| Compound | Symmetry | System | Functional | Remark | Result |
|---|---|---|---|---|---|
| Mo2WPt6Cu3 | Cmmm | +2% biaxial strain in the (001) plane | PBEsol | - | calculated Eg 0.0 eV |
| Mo₂O₂ICl₇ | P1, triclinic | at 2 GPa | LDA | - | electron band mass 1.24 m₀ |
| Sc₅Ag₄Sn | P4/mmm, tetragonal | on the lattice of Sc5Ag4Al | PBEsol | - | calculated Eg 0.0 eV |
| YLu₃Cu₄C₄ | Cmmm, orthorhombic | - | PBEsol | - | aggregate shear-wave velocity VS 2.626 km s⁻¹; Debye temperature from elastic constants 356.8 K |
| VB₄ | Immm, orthorhombic | - | N12 | - | N(E) within ~0.2 eV of EF 0.316 states/eV per atom |
| C₄H₁₂CuN₂O₄ | P2₁/c, monoclinic | at 1 GPa | r²SCAN+D3(BJ) | - | calculated Eg 1.7 eV |
| ordered Hg₀.₇₅Mg₀.₂₅S | Amm2, orthorhombic | - | LDA | - | volume 24 A^3/atom |
| BaSr₂MgBi₂O | I4mm, tetragonal | - | LDA | - | N(E) within ~0.2 eV of EF 0.067 states/eV per atom |
| BaSeP₂O₈ | C2/m, monoclinic | - | MACE-MPA-0 (machine-learned potential) | - | formation energy per atom -2.2 eV atom⁻¹ |
| Mg₄HgS₂Te₃ | Cm, monoclinic | - | HSE06 | - | average of the 4 shortest interatomic distances from the Mg site 2.666 angstrom |
| tetragonal TlInTe₂ | - | -3% biaxial strain in the (100) plane | mBJ | - | calculated direct band gap 1.094 eV |
| Sc2TaNbO8 | P2 | - | SevenNet-l3i5 (machine-learned potential) | - | Voigt–Reuss–Hill shear modulus 63.94 GPa; isotropic Young's modulus in the Voigt–Reuss–Hill (VRH) scheme 170.4 GPa; Poisson's ratio (Voigt–Reuss–Hill average) 0.332; polycrystalline longitudinal elastic wave velocity vl 6.711 km s⁻¹; aggregate shear-wave velocity VS 3.364 km s⁻¹; Debye temperature from elastic constants 490.1 K |
| Fe₆PtNi₂ | P-3m1, trigonal | - | HSE06 | - | volume 13 A^3/atom |
| Cs2NaMnH6 | P-3m1 | -1.5% biaxial strain in the (0001) plane | mBJ | - | calculated Eg 2.0 eV |
| Pd₂Cd | C2/m, monoclinic | - | optB86b-vdW | doubtful: it includes the strain energy of another functional's geometry | formation energy per atom -0.3 eV atom⁻¹ |
| TiIr₂Ga | Fm-3m, cubic | - | PBEsol | - | volume 14 A^3/atom |
| CuInSn | F-43m, cubic | - | PET-OMat-S (machine-learned potential) | - | polycrystalline longitudinal elastic wave velocity vl 3.424 km s⁻¹; aggregate shear-wave velocity VS 1.587 km s⁻¹; Debye temperature from elastic constants 190.0 K |
| Pt₂Sn₃ | P2₁/m, monoclinic | - | r2SCAN | - | shortest Pt nearest-neighbor distance 2.660 angstrom |
| In₂Al₃As₃Sb₂ | Imm2, orthorhombic | +0.5% biaxial strain in the (001) plane | PBEsol | - | electron band mass 0.04 m₀ |
| Pt₂Ti₃Si₄ | P3m1, trigonal | - | HSE06 | - | N(E) within ~0.2 eV of EF 0.644 states/eV per atom |
| Ta4Nb5 | P-3m1 | - | SG4 | - | N(E) within ~0.2 eV of EF 1.366 states/eV per atom |
| MgAl2Nb6C3 | Cm | Cm order with 67% unlike pairs | HSE06 | - | calculated Eg 0.0 eV |
| CH₄N₂S | P4/nmm, tetragonal | - | HSE06+D3(BJ) | - | volume 11 A^3/atom |
| Cd₄SnSiO₈ | P2/m, monoclinic | at 1.5 GPa | LAK | - | volume 12 A^3/atom |